Calculated properties

## reaction HfCpCl3(g) + 5/9 Si3H8(g) → HfSi(s) + 5/9 CpH(g) + 2/3 SiCl2(g) + 10/9 C2H4(g) + 5/3 HCl(g)
RPBE//rev-vdW-DF2 results
remark: this method missed its lab check, putting depositions too far uphill
reaction energy from total electronic energies: 3.31 eV
free energy change of the reaction at 200 °C, 1 bar of each gas: 1.85 eV
free energy change of the reaction at 300 °C, 1 bar of each gas: 1.54 eV
free energy change of the reaction at 400 °C, 1 bar of each gas: 1.23 eV

## interstitial O near the interface of SiO2 on the polar faces of 4H-SiC (model 3), 5.6 Å into the 4H-SiC from interface 1, the Si face, (0001), of 4H-SiC against SiO2, bonded to 1 C + 2 Si at charge +2, bonded to 4 Si at charge -2
HISS results
remark: one site in one model; one charge is only metastable; a charge may be bound only by the small cell; the same calculation in HSE06 missed its lab check
ε(0/-1) − E_VBM, 4H-SiC: 4.10 eV

## (EtCp)Al(CH3CH(CH2)CH3)2 on Al/Ru-terminated RuAl(110)
optB88-vdW//rev-vdW-DF2 results
remark: the same calculation in rev-vdW-DF2 missed its lab check; an adsorbate's ring lies on the surface, and has nearly left its metal; some starts fell apart, so it may be short-lived
ΔE_ads (negative for stable adsorption): -3.38 eV
E_f [reference phases: Al(s), CH4(g), H2(g)]: 8.44 eV

## niobium mononitride (NbN) (P-6m2, No. 187), Ni interstitial migration
optB86b-vdW on r²SCAN geometries results
remark: not checked against measurements
barrier to migration parallel to the (001) plane: 3.80 eV
upper-bound activation energy for migration in three dimensions: 3.99 eV
highest saddle-point energy along the Ni diffusion path relative to bulk Ni: 9.58 eV